Computed values

SnSiGe2 (space group Fmm2) by PBEsol -> electronic density of states near the Fermi level (within about 0.2 eV) 0.060 states/eV per atom
Cu1 Ta1 (space group C2/m) by optB88-vdW -> electronic density of states near the Fermi level (within about 0.2 eV) 0.683 states/eV per atom
ordered Hf0.75Ti0.25N (space group Pm-3m) by r2SCAN -> electronic density of states near the Fermi level (within about 0.2 eV) 0.376 states/eV per atom, VRH shear modulus G 179.9 GPa, VRH Young's modulus 447.2 GPa, elastic tensor component C11 619.3 GPa, elastic tensor component C12 125.7 GPa, elastic tensor component C44 145.2 GPa
IrPtNi2Si4 (space group Pm), -1.2% biaxial strain in the (100) plane by PBEsol -> electronic density of states near the Fermi level (within about 0.2 eV) 0.263 states/eV per atom, strain energy per atom 4.214 meV per atom, mean in-plane stress σ∥ (positive = tensile) -3.975 GPa
Co1 S4 V1 (space group Cmmm) by PBE -> electronic density of states near the Fermi level (within about 0.2 eV) 0.626 states/eV per atom
Cu3 Ni3 Sn2 (space group Pmm2) by SCAN -> electronic density of states near the Fermi level (within about 0.2 eV) 0.524 states/eV per atom
N2 V1 W1 (space group Amm2), uniaxial [001] strain of +3% by vdW-DF-cx -> electronic density of states near the Fermi level (within about 0.2 eV) 0.512 states/eV per atom
N5 Nb1 Ti2 Zr2 (space group Immm), biaxially strained by +3% in the (100) plane by vdW-DF-cx -> electronic density of states near the Fermi level (within about 0.2 eV) 0.388 states/eV per atom, strain energy per atom 30.74 meV per atom, mean in-plane stress σ∥ (positive = tensile) 15.01 GPa
Al1 Ba1 Si1 (space group P-6m2), biaxially strained by -0.5% in the (0001) plane by r2SCAN+D3(BJ) -> electronic density of states near the Fermi level (within about 0.2 eV) 0.460 states/eV per atom, average band velocity magnitude at EF 4.958 10⁵ m/s, strain energy per atom 0.615 meV per atom, mean in-plane stress σ∥ (positive = tensile) -0.754 GPa
Fe (space group Fm-3m) by rSCAN -> electronic density of states near the Fermi level (within about 0.2 eV) 1.595 states/eV per atom, average band velocity magnitude at EF 3.812 10⁵ m/s
Ge1 Ir1 Ni3 Si3 (space group Pm) by PW91 -> electronic density of states near the Fermi level (within about 0.2 eV) 0.275 states/eV per atom
Al2 Co1 Pt1 (space group P4/mmm) by PBEsol -> electronic density of states near the Fermi level (within about 0.2 eV) 0.374 states/eV per atom, average band velocity magnitude at EF 5.902 10⁵ m/s, spin polarisation in the vicinity of the Fermi level 16.27 %, VRH shear modulus G 72.51 GPa, VRH Young's modulus 193.4 GPa, elastic tensor component C11 232.7 GPa
O3 Pb1 Ru1 (space group Pm-3m) by r2SCAN -> electronic density of states near the Fermi level (within about 0.2 eV) 0.275 states/eV per atom, spin polarisation in the vicinity of the Fermi level -52.61 %, maximum spin magnetic moment on a single atom 1.172 μ_B
Ag1 Cu1 In1 Ir1 (space group Pmmm), biaxially strained by -1.5% in the (001) plane by PBEsol -> electronic density of states near the Fermi level (within about 0.2 eV) 0.253 states/eV per atom, average band velocity magnitude at EF 7.050 10⁵ m/s, strain energy per atom 6.513 meV per atom
Au4 Mg1 Sn1 (space group F-43m) by rSCAN -> electronic density of states near the Fermi level (within about 0.2 eV) 0.287 states/eV per atom
Nb4AsP3 (space group C2), +2% biaxial strain in the (010) plane by PBE (remark: doubtful) -> electronic density of states near the Fermi level (within about 0.2 eV) 0.123 states/eV per atom
Ag1 Al1 Cu1 Pt1 (space group Pmmm), under uniaxial strain of +1% in the [010] direction, other dimensions fixed by r2SCAN -> electronic density of states near the Fermi level (within about 0.2 eV) 0.343 states/eV per atom, average band velocity magnitude at EF 7.748 10⁵ m/s, strain energy per atom 0.929 meV per atom, uniaxial tensile stress (negative in compression) 2.219 GPa
Se1 Ti1 (space group P6_3/mmc), biaxially strained by -1.2% in the (0001) plane by r2SCAN+rVV10 -> electronic density of states near the Fermi level (within about 0.2 eV) 0.540 states/eV per atom, strain energy per atom 2.856 meV per atom, mean in-plane stress σ∥ (positive = tensile) -2.328 GPa
Ag1 Zr2 (space group I4/mmm), external pressure of 4.5 GPa by PBE -> electronic density of states near the Fermi level (within about 0.2 eV) 0.685 states/eV per atom, average band velocity magnitude at EF 4.093 10⁵ m/s
Al2 Sn1 (space group P-3m1), fixed GaAl2 cell by PBEsol -> electronic density of states near the Fermi level (within about 0.2 eV) 0.424 states/eV per atom
C2 Ca3 In2 Zr3 (space group P-4m2) by PBEsol -> electronic density of states near the Fermi level (within about 0.2 eV) 0.379 states/eV per atom
CaGe (space group Cmcm) by PBE+SOC -> electronic density of states near the Fermi level (within about 0.2 eV) 0.432 states/eV per atom, average band velocity magnitude at EF 4.208 10⁵ m/s
HfNbGe2Si2 (space group C2), -0.5% uniaxial strain along [010] by PBE -> electronic density of states near the Fermi level (within about 0.2 eV) 0.283 states/eV per atom, strain energy per atom 0.351 meV per atom, uniaxial tensile stress (negative in compression) -1.265 GPa
Cd1 Cu2 O4 Sn1 (space group P-3m1), +1.5% biaxial strain parallel to (0001), zero out-of-plane strain by PBEsol (remark: doubtful: the average over energy may be far from the value at the Fermi level itself, and can even change the other way) -> electronic density of states near the Fermi level (within about 0.2 eV) 0.445 states/eV per atom
Cu4 In3 Sn1 (space group Pmm2), uniaxial [001] strain of -2.4% by r2SCAN -> electronic density of states near the Fermi level (within about 0.2 eV) 0.318 states/eV per atom, uniaxial tensile stress (negative in compression) -2.273 GPa
SnGe (space group P63mc), -2.4% uniaxial strain along [0001] by PBEsol -> electronic density of states near the Fermi level (within about 0.2 eV) 0.045 states/eV per atom
CoPtPd2Si4 (space group Pm) by PBEsol -> electronic density of states near the Fermi level (within about 0.2 eV) 0.242 states/eV per atom
Mn1 Ni2 O3 (space group P-3m1), fixed CuNi2O3 cell by LDA -> electronic density of states near the Fermi level (within about 0.2 eV) 0.911 states/eV per atom, spin polarisation in the vicinity of the Fermi level -25.74 %, maximum spin magnetic moment on a single atom 3.802 μ_B
Mo (space group Im-3m) by PBEsol -> electronic density of states near the Fermi level (within about 0.2 eV) 0.625 states/eV per atom, average band velocity magnitude at EF 7.927 10⁵ m/s
Bi1 Ge1 Sb1 Se4 (space group R3m) by LDA -> electronic density of states near the Fermi level (within about 0.2 eV) 0.370 states/eV per atom
Ag2 H1 N1 (space group R3m) by r2SCAN+rVV10 -> electronic density of states near the Fermi level (within about 0.2 eV) 0.160 states/eV per atom, average band velocity magnitude at EF 2.170 10⁵ m/s
ordered InSbSe0.5Te2.5 (space group Cm) by r2SCAN+rVV10 (remark: doubtful) -> electronic density of states near the Fermi level (within about 0.2 eV) 0.201 states/eV per atom